Simulation summary

compound  case  method  remark  isotropic hyperfine coupling constant of ¹⁷⁷Hf [MHz]  dipolar ¹⁷⁷Hf hyperfine coupling constant T (A∥ = a_iso + 2T) [MHz]
monoclinic hafnium(IV) oxide  magnesium–lithium complex (Mg(Hf)–Li(i)), charge 0, spin 1/2, about C1 symmetry, nucleus: Hf with 7 O at 2.08 to 2.25 Å, 2.25 Å from the atom with the most spin  hybrid DFT (HSE06)  this charge is never the stable one; the isotropic part lacks core polarization  -14.3  -0.69